Calculated properties

## wurtzite ZnS, (10-10) surface, thickness t = 10.0 Å
PBE0@PBE results
electron affinity: 3.14 eV
measured: ZnS (phase not stated): electron affinity 3.9 eV (300 K)